DFT results

Compound  System  Theory  Remark  log10 of the reactive sticking probability at 300 °C, assuming no blocking by the layer
surface reaction HCOOH_ads → HCOO_ads + H_ads on Mo(110) with 8.9 × 10¹⁴ cm⁻² of preadsorbed Cl  1.12 nm² cell  harmonic transition-state theory on r2SCAN+rVV10//rev-vdW-DF2  the same calculation in rev-vdW-DF2 missed its lab check on clean surfaces' barriers; the layer rearranges into a higher form than its reference, and a lower one may exist; any barrier to entering the layer is left out  -3.9
O<sub>3</sub>(ads) → O<sub>2</sub>(ads) + O(ads) on Rh(111) at an O precoverage of 9.9 nm⁻²  1.01 nm² cell  harmonic transition-state theory on optB88-vdW//rev-vdW-DF2  the same calculation in rev-vdW-DF2 missed its lab check on clean surfaces' barriers; the saddle has no imaginary mode on a rigid slab; the layer rearranges into a higher form than its reference, and a lower one may exist; the search may have missed a lower arrangement of the layer  0.0
bond-breaking step HCOOH* → CHOH* + oxygen adatom on ruthenium (0001) with a preadsorbed CO density of 9.8 nm⁻²  1.02 nm² cell  harmonic transition-state theory on optB88-vdW//rev-vdW-DF2  the same calculation in rev-vdW-DF2 missed its lab check on clean surfaces' barriers; any barrier to entering the layer is left out  -7.8